Computed values

Crystal  Case  Theory  Remark  Arrhenius activation energy of the reaction from the adsorbed state at 250 °C [eV]  log10 of the first-order rate constant for reaction of the adsorbed species, in s⁻¹, at 250 °C  log10 of the backward rate constant (s⁻¹) at 250 °C  Arrhenius activation energy of the gaseous product's desorption step, 250 °C [eV]  log10[k_des(product) (s⁻¹)] at 250 °C  log₁₀ of the forward reaction rate per surface site (s⁻¹) at 250 °C, back reaction ignored
amorphous SiO2 with 4.1 OH per nm²  reaction O-H* + Ru(EtCp)2 → O-Ru(EtCp)* + EtCpH (Ru(EtCp)2 = bis(ethylcyclopentadienyl)ruthenium) at a full inhibitor layer of tris(dimethylamino)(methyl)silane (bound by SiMe(NMe2)3 + H* → SiC5H15N2* + C2H7N; 1.4 per nm²), 1.45 nm² cell, gas at 10 Pa  transition-state theory on optB88-vdW//r²SCAN+rVV10  not checked against measurements; one patch of a glass that a learned potential made; the slab has a lower form; with estimated vibrations  2.41  -12.2  3.7  1.55  2.8  -16.1